Ga5Ge2 in Pbca by DFT-r2SCAN -> calculated band gap Eg 0.83 eV
CrZn7Li12Si4O24 in Pm by DFT-HSE06 -> calculated band gap Eg 1.21 eV
VAu2Sb in I4/mmm by r2SCAN+rVV10 -> net magnetization 0.00 Bohr magnetons per atom
Cu2Li2O3 in Immm by DFT-r2SCAN -> ρ_calc 4.16 g/cm³, E_coh 4.06 eV per atom
GaGdO2 in P2_1/m by DFT-r2SCAN -> V/N 16.1 A^3/atom
Cu2CsF6 in I4_1/amd by r2SCAN+rVV10 -> V/N 14.5 A^3/atom
Cu2Mn5LiKAs5 in P4/nmm by DFT-r2SCAN -> bulk modulus B 42 GPa
Al4GeO8 in P-4m2 by DFT-HSE06 -> heat of formation -2.80 eV per atom